Relaxed structures from a DFT study of an O vacancy near the interface of HfO2/SiO2 on Si(110)

They can include metastable forms and reference structures, such as a clean host or a free molecule. Learned potentials proposed many of the starting structures, and made any amorphous part.

A periodic cell (H8Hf68O259Si244, charge +1, net moment 1 μB), relaxed in HSE06:
579
Lattice="10.8885 11.549 0 -10.8885 11.549 0 -0.6497 0.8591 35.8661" pbc="T T T"
Si 2.388 5.846 0.186
Si 2.389 17.39 0.192
Si -2.878 5.99 0.281
Si 1.167 7.9 0.332
Si -4.192 7.96 0.27
Si 6.701 7.957 0.274
Si -8.347 9.849 0.257
Si 2.538 9.851 0.251
Si -3.002 10.024 0.341
Si 7.889 10.023 0.339
Si -2.877 17.533 0.299
Si 1.169 19.445 0.336
Si -4.133 15.498 0.37
Si 6.757 15.499 0.361
Si 1.102 3.929 0.542
Si -4.402 11.916 0.529
Si 6.488 11.915 0.529
Si -2.794 13.582 0.534
Si 8.096 13.582 0.527
Si -8.31 13.672 0.465
Si 2.578 13.671 0.473
Si -9.661 11.757 0.572
Si 1.225 11.759 0.57
Si 1.099 15.476 0.552
Si 3.915 5.946 2.091
Si 3.914 17.493 2.095
Si -5.597 7.888 2.192
Si 5.294 7.889 2.194
Si -7.013 9.779 2.232
Si 3.877 9.781 2.227
Si -1.562 5.963 2.274
Si -0.181 7.902 2.29
Si -1.574 9.837 2.271
Si -5.551 15.599 2.286
Si 5.341 15.6 2.28
Si -1.563 17.51 2.291
Si -0.18 19.449 2.295
Si -1.572 21.385 2.27
Si -1.46 2.079 2.426
Si -0.206 4.039 2.446
Si -5.724 11.736 2.404
Si 5.167 11.737 2.405
Si -1.463 13.628 2.434
Si -6.971 13.709 2.377
Si 3.92 13.71 2.384
Si -0.133 0.152 2.46
Si -0.135 11.701 2.459
Si -0.207 15.586 2.456
Si 2.573 5.967 4.114
Si 2.574 17.514 4.12
Si -2.896 5.975 4.207
Si -4.286 7.872 4.165
Si 1.173 7.872 4.212
Si 6.603 7.873 4.171
Si -8.339 9.771 4.2
Si -2.911 9.788 4.21
Si 2.552 9.774 4.199
Si 7.979 9.788 4.21
Si -4.266 11.712 4.244
Si 6.625 11.714 4.244
Si -4.245 15.599 4.238
Si 6.645 15.6 4.231
Si -2.898 17.524 4.221
Si 1.172 19.417 4.219
Si 1.191 4.069 4.304
Si -9.658 11.71 4.314
Si 1.233 11.713 4.311
Si -2.922 13.647 4.266
Si 7.969 13.648 4.258
Si -8.367 13.685 4.261
Si 2.526 13.686 4.271
Si 1.191 15.617 4.314
Si -1.546 5.965 6.134
Si 3.895 5.955 6.091
Si -5.629 7.864 6.096
Si -0.167 7.871 6.148
Si 5.258 7.867 6.103
Si -6.975 9.784 6.124
Si -1.546 9.788 6.141
Si 3.916 9.791 6.128
Si -5.632 11.72 6.146
Si 5.259 11.725 6.145
Si -6.974 13.658 6.144
Si -5.626 15.586 6.14
Si 5.265 15.587 6.135
Si 3.894 17.502 6.098
Si -1.549 21.331 6.143
Si -1.539 2.105 6.175
Si -0.185 4.044 6.212
Si -0.184 11.718 6.164
Si 10.699 11.715 6.164
Si -1.539 13.654 6.182
Si 3.914 13.662 6.159
Si -0.185 15.591 6.223
Si -1.55 17.509 6.151
Si -0.17 19.414 6.157
Si -2.924 5.957 8.032
Si -4.299 7.863 8.024
Si 6.583 7.859 8.036
Si -9.688 11.708 8.035
Si 1.206 11.721 8.035
Si -8.347 13.651 8.049
Si 1.19 4.029 8.13
Si 2.558 5.944 8.057
Si 1.21 7.882 8.057
Si -8.334 9.786 8.055
Si -2.933 9.781 8.057
Si 2.565 9.801 8.065
Si 7.945 9.775 8.054
Si -4.275 11.726 8.059
Si 6.61 11.725 8.06
Si -2.911 13.653 8.105
Si 2.553 13.657 8.079
Si 7.976 13.652 8.094
Si -4.274 15.572 8.067
Si 1.183 15.571 8.146
Si 6.616 15.574 8.059
Si -2.926 17.503 8.053
Si 2.558 17.481 8.07
Si 1.199 19.413 8.073
Si -1.504 5.975 9.893
Si -5.661 7.852 9.943
Si -0.217 11.705 9.871
Si -1.523 17.5 9.932
Si -0.243 23.227 9.858
Si -1.507 2.089 9.996
Si -0.197 4.047 10.046
Si 3.896 5.914 10.021
Si -0.162 7.889 9.957
Si 5.234 7.866 9.969
Si -6.999 9.79 10.004
Si -1.558 9.79 9.967
Si 3.89 9.803 10.031
Si -5.647 11.717 9.966
Si 5.248 11.73 9.972
Si -1.519 13.642 10.018
Si -7.015 13.655 9.983
Si 3.874 13.66 10.027
Si 5.298 15.544 10.009
Si -5.609 15.554 10.01
Si 3.899 17.445 10.032
Si -0.177 19.419 9.98
Si -1.581 21.315 9.968
Si -0.19 15.587 10.077
Si -9.835 11.662 11.748
Si -8.637 13.666 11.729
Si -2.823 5.974 11.789
Si -4.214 7.848 11.773
Si 6.669 7.846 11.82
Si -4.251 11.719 11.844
Si 1.093 11.71 11.756
Si 6.651 11.747 11.841
Si -4.089 15.522 11.84
Si 6.853 15.535 11.807
Si -2.841 17.51 11.842
Si 1.209 7.844 11.869
Si -8.399 9.803 11.92
Si -2.878 9.786 11.927
Si 8.01 9.811 11.944
Si 2.355 13.687 11.861
Si 1.226 19.374 11.874
Si 2.509 5.912 11.959
Si 2.483 9.817 11.954
Si -2.821 13.567 11.984
Si 8.111 13.566 11.969
Si 2.533 17.451 11.988
Si 0.985 4.055 12.102
Si 1.013 15.587 12.122
Si -7.108 13.737 13.386
Si -5.636 15.542 13.534
Si 5.368 15.602 13.528
Si -5.775 11.862 13.606
Si 5.134 11.93 13.587
Si 3.829 13.848 13.607
Si -5.532 7.958 13.673
Si 5.327 7.959 13.717
Si -6.89 9.814 13.735
Si 4.047 9.884 13.729
Si -0.164 11.695 13.703
Si 3.992 5.918 13.802
Si -1.634 5.998 13.794
Si -0.102 7.783 13.782
Si -1.438 9.677 13.836
Si -10.943 11.714 13.791
Si -1.604 17.542 13.824
Si 4.061 17.501 13.799
Si -0.08 19.349 13.788
Si -1.39 21.256 13.833
Si -1.651 1.88 14.098
Si -0.487 3.99 14.124
Si -1.694 13.437 14.102
Si -0.457 15.523 14.134
O -9.477 11.936 14.622
O 1.192 11.837 14.679
H 5.844 12.133 14.849
H -5.118 12.285 14.844
H -2.624 6.186 14.889
O -4.581 8.347 14.949
H -2.584 17.743 14.93
O 6.297 8.351 14.981
O -7.862 14.049 15.123
O 3.301 14.288 15.138
O 3.315 5.258 15.221
O 0.823 7.828 15.172
O -5.478 15.251 15.204
O 5.636 15.469 15.193
O 0.776 19.518 15.233
O -2.175 20.869 15.24
O -2.183 9.324 15.271
O -7.263 9.529 15.33
O 3.507 16.978 15.289
O 3.807 9.732 15.359
O -2.683 13.034 15.383
O 8.234 13.037 15.363
O 0.208 4.2 15.636
O 0.247 15.746 15.632
Si -8.7 12.704 15.794
Si -6.962 15.432 15.85
Si -3.664 9.242 15.922
Si 7.249 9.24 15.933
Si 4.117 15.541 15.85
O -4.08 10.809 16.074
O 6.876 10.807 16.134
Si 1.215 11.539 16.255
Si 0.511 20.737 16.291
O 0.391 10.156 16.42
O -7.532 11.836 16.462
Si 0.901 8.626 16.567
Si -3.291 12.134 16.614
Si 7.647 12.161 16.619
Si -7.574 10.231 16.736
Si 3.414 9.92 16.892
O 2.657 11.353 16.943
O -9.823 12.994 16.877
O 0.49 12.729 17.007
O -9.075 9.745 17.09
Si -0.199 4.443 17.177
O 2.398 8.68 17.178
Si -0.062 16.075 17.171
O -1.568 5.294 17.342
O -3.771 8.527 17.346
O 7.182 8.497 17.342
O -7.058 15.273 17.405
O 4.068 15.441 17.438
O -1.364 17.029 17.368
O -4.361 12.969 17.522
O 6.565 12.994 17.512
O -0.415 20.24 17.523
O -2.11 11.638 17.602
O 8.869 11.722 17.589
O -0.055 7.989 17.667
O 1.201 16.793 17.884
O -0.468 3.062 17.977
O 0.969 5.219 17.976
O -6.617 9.923 17.992
O -0.439 14.773 18.049
O 4.511 9.929 18.076
Si 0.624 1.943 18.344
Si 0.48 13.509 18.397
O -3.872 5.913 18.638
O -3.769 17.503 18.602
Si -2.288 5.748 18.696
Si -2.18 17.375 18.7
O 1.924 13.897 19.021
O -1.921 7.326 19.116
Si -4.351 13.378 19.101
Si 6.517 13.4 19.089
O -8.908 13.934 19.107
O -1.829 18.944 19.146
Si -0.42 19.787 19.059
Hf -4.043 7.963 19.181
Si -0.416 7.982 19.221
Hf -4.002 19.533 19.187
O -3.6 14.771 19.287
O 7.293 14.771 19.321
Hf -7.209 15.276 19.408
Hf 3.632 15.31 19.352
Si 1.342 17.31 19.438
O 0.036 0.923 19.48
Hf -1.731 11.137 19.459
Hf 9.151 11.209 19.471
O 0.777 18.831 19.511
Si 1.204 5.5 19.575
O -6.118 7.99 19.648
Si 4.25 9.509 19.642
Si -6.701 9.554 19.584
O -0.099 12.577 19.622
O 4.799 7.935 19.663
O 5.009 13.642 19.733
O 2.79 5.536 19.772
O -3.13 9.642 19.838
O 7.759 9.693 19.817
O -5.845 13.614 19.774
O 2.915 17.251 19.759
O -0.491 9.428 19.943
O -3.553 12.216 19.945
O 7.286 12.221 19.946
O 0.557 6.945 19.975
O -0.507 21.085 20.015
O -1.913 5.01 20.086
O 2.77 9.834 20.139
O -1.898 16.575 20.073
O -8.15 9.86 20.177
O 0.584 16.313 20.428
O 0.539 4.337 20.47
O -5.606 10.265 20.53
O 5 16.33 20.545
O -5.843 16.419 20.463
Hf -3.908 4.578 20.736
O 5.293 10.157 20.687
Hf -3.87 16.141 20.693
O -4.212 6.746 21.004
O -4.147 18.316 20.995
Hf -9.243 13.032 21.099
Hf 1.639 12.981 21.06
O 2.989 14.516 21.122
O -7.828 14.529 21.178
Hf 4.541 6.698 21.444
Hf 4.471 18.227 21.395
Hf -3.956 10.792 21.528
O -1.829 11.299 21.498
O 9.059 11.36 21.51
Hf 6.95 10.814 21.571
O 3.21 12.04 21.796
O -7.694 12.059 21.832
Hf -0.8 4.695 21.926
Hf -0.768 16.38 21.919
O 3.112 7.993 22.019
O -10.154 11.241 22
O 0.742 11.197 21.964
Hf -6.249 13.656 22.025
Hf 4.602 13.685 21.965
O -4.478 14.655 22.035
O 3.086 19.549 22.028
O -1.346 7.477 22.099
O 6.412 14.622 22.058
O -1.286 18.95 22.082
Hf -0.887 9.46 22.224
Hf -8.394 10.026 22.174
Hf 2.503 10.008 22.151
Hf -0.875 20.997 22.204
O -2.818 5.062 22.519
O -3.117 9.234 22.537
O -2.816 16.625 22.518
O -3.044 20.766 22.506
O -5.197 11.986 22.62
O 5.687 12.038 22.609
O -1.426 2.912 22.706
O -1.377 14.547 22.659
O 1.035 2.185 22.838
O 3.44 5.605 22.783
Hf -3.163 7.156 22.806
O 1.043 13.698 22.797
O 3.414 17.169 22.796
Hf -3.125 18.704 22.808
O 0.96 8.796 22.945
O 0.543 5.576 22.96
O 0.951 20.36 22.956
O -5.282 7.431 23.097
O 5.645 7.439 23.095
O 0.572 17.118 23.057
Hf -0.75 12.482 23.215
Hf -0.731 0.903 23.253
Hf 1.802 6.993 23.445
Hf 1.809 18.565 23.485
O -7.105 14.462 23.74
O 3.773 14.472 23.702
Hf -3.261 14.551 23.716
O -7.06 10.034 23.765
O 3.807 10.037 23.761
O -2.627 12.648 23.818
Hf 7.589 14.475 23.758
O -1.123 10.53 23.872
O 8.257 12.556 23.907
O -1.107 22.054 23.863
O -4.887 16.277 24.44
O 5.993 16.253 24.453
Hf -6.854 16.411 24.533
Hf 4.028 16.411 24.529
Hf -5.976 8.506 24.638
Hf 4.905 8.515 24.633
O 6.319 10.142 24.601
Hf -5.86 11.688 24.596
Hf 4.993 11.695 24.562
O -2.555 6.761 24.75
O -4.561 10.122 24.663
Hf 1.923 13.864 24.722
O 3.361 7.134 24.819
O 6.064 13.441 24.802
O -4.811 13.453 24.77
Hf -8.942 13.852 24.753
O -2.531 18.328 24.754
O 3.359 18.685 24.852
O -10.651 12.689 25.015
O 0.201 12.73 24.989
O 3.151 12.351 25.238
O 2.109 4.289 25.269
O 0.712 6.795 25.349
O -7.705 12.333 25.267
O 2.112 15.841 25.271
Hf 8.307 10.564 25.422
O 0.712 18.392 25.39
Hf -2.581 10.488 25.452
O -2.912 15.113 25.636
O -2.926 3.537 25.651
Hf -3.73 5.46 26.019
O -5.01 7.099 26.013
O -1.121 9.203 25.993
Hf -3.717 17.029 26.014
O -5.01 18.66 25.999
O -1.145 20.801 26.008
Hf -1.061 7.32 26.107
Hf -1.066 18.921 26.137
O -1.985 12.018 26.447
O 8.927 12.041 26.487
O 4.522 9.249 26.59
O -6.356 9.252 26.616
O -5.561 11.824 26.649
O 5.266 11.813 26.621
O 3.91 5.432 26.65
Hf -4.417 13.921 26.719
Hf 6.456 13.905 26.749
O 3.912 16.975 26.659
Hf 1.773 5.682 26.811
Hf 1.772 17.235 26.812
O -9.254 13.604 26.89
O 1.613 13.609 26.871
Hf -0.079 12.084 27.03
O -3.481 9.799 27.113
O 7.375 9.863 27.069
Hf -10.951 12.075 27.063
O -6.454 14.125 27.197
O 4.426 14.12 27.212
O -2.276 6.131 27.314
O -2.285 17.714 27.328
O -9.122 10.847 27.39
O 1.739 10.851 27.36
Hf -7.598 12.358 27.418
Hf 3.262 12.362 27.399
O 6.247 15.833 27.413
O -4.644 15.853 27.386
Hf -6.419 7.353 27.475
Hf 4.469 7.354 27.462
O 0.17 4.676 27.578
O 2.459 7.559 27.598
O 0.159 16.242 27.577
O 2.46 19.099 27.622
Hf -5.134 10.207 27.936
Hf 5.73 10.225 27.916
O -0.103 7.412 27.97
O -0.117 18.993 28.002
Hf 1.121 9.052 28.259
Hf 1.142 20.604 28.287
Hf -6.459 15.745 28.424
Hf 4.413 15.747 28.429
O -0.388 1.768 28.491
O 2.488 4.562 28.473
O -0.489 10.466 28.478
O 6.845 13.16 28.505
O -4.024 13.266 28.51
O -0.415 13.319 28.458
O 2.473 16.107 28.473
O -0.469 22.018 28.503
Hf 1.066 3.058 28.709
Hf 1.045 14.607 28.695
O 5.351 8.523 28.934
Hf -1.101 5.68 28.981
O -5.538 8.515 28.958
O -6.562 11.449 29.016
O 4.292 11.446 29
Hf -1.108 17.24 28.987
O -5.971 17.629 29.029
O 4.912 17.623 29.039
O -8.225 13.386 29.267
O 2.634 13.384 29.256
O -2.84 11.331 29.622
O -2.618 4.634 29.731
O 8.074 11.3 29.689
O -2.624 16.189 29.735
Si -1.383 10.663 29.827
Si -1.345 22.208 29.864
Si -3.555 12.748 29.95
Si 7.323 12.705 29.968
O 0.209 4.351 30.139
O 1.735 8.961 30.067
O 0.201 15.892 30.135
O 1.766 20.518 30.09
O -1.711 9.207 30.343
O 4.683 14.844 30.324
O -6.196 14.859 30.325
O -1.625 20.745 30.386
O -1.149 6.777 30.625
Hf 5.366 7.239 30.636
Hf -6.763 12.699 30.598
Hf 4.104 12.691 30.584
O -2.525 13.762 30.642
O 8.334 13.754 30.634
Hf -5.529 7.226 30.655
O -1.152 18.305 30.652
O -0.484 11.501 30.868
O -4.835 12.485 30.891
O 6.03 12.454 30.893
O -0.436 23.054 30.888
O -3.66 19.14 31.022
Si -2.713 3.755 31.073
O -3.666 7.551 31.056
Si -2.704 15.311 31.078
Si -2.108 7.922 31.206
Si -2.097 19.467 31.221
O -6.89 8.398 31.411
O 3.984 8.401 31.369
Si 2.392 8.492 31.487
Si 2.406 20.046 31.515
O 0.433 2.331 31.656
Si 0.056 3.911 31.71
O 0.42 13.87 31.651
Si 0.058 15.454 31.708
Si -5.684 15.61 31.722
Si 5.192 15.596 31.722
O 4.827 17.141 31.712
O -6.036 17.158 31.709
O 1.791 7.051 31.916
O -4.088 15.461 31.885
O 6.79 15.463 31.878
O 1.794 18.608 31.932
O -1.495 4.097 32.108
O -7.571 11.787 32.138
O 3.29 11.786 32.123
Si -11.092 12.461 32.148
Si -0.232 12.453 32.131
O -1.489 15.656 32.116
O 1.104 4.672 32.67
O 1.993 9.521 32.652
O 1.113 16.216 32.662
O 1.999 21.082 32.671
O -1.883 8.339 32.753
O -6.451 14.67 32.825
O 4.432 14.655 32.827
O -1.911 19.859 32.778
O -1.611 12.658 32.943
O 9.295 12.659 32.944
Si -8.59 11.042 33.149
Si 2.276 11.033 33.132
O -10.002 11.815 33.13
O 0.855 11.788 33.104
Si 1.287 6.207 33.185
Si 1.29 17.748 33.19
O -0.181 6.625 33.682
O -0.178 18.163 33.689
Si -1.314 7.68 34.088
Si -1.314 19.211 34.105
O 2.269 6.418 34.479
Si -1.934 12.687 34.515
Si 8.954 12.686 34.513
Si -6.533 14.611 34.452
Si 4.352 14.604 34.454
O 2.27 17.954 34.487
O -8.134 10.934 34.715
O 2.733 10.933 34.698
O -2.483 6.893 34.879
H -5.745 8.788 34.948
O -2.727 11.322 34.904
O 8.157 11.321 34.897
O -2.746 14.028 34.944
O 8.14 14.028 34.935
O -8.076 14.612 34.931
O 2.811 14.611 34.939
O -2.468 18.418 34.909
O -0.642 8.825 35.014
H 5.147 8.78 34.952
O -5.855 13.242 35.008
O 5.03 13.236 35.011
O -5.778 15.956 34.971
O 5.112 15.951 34.964
O -0.641 20.365 35.018
O -0.52 12.775 35.247
O -0.527 1.222 35.259
H -0.496 4.617 35.274
H -0.498 16.161 35.283
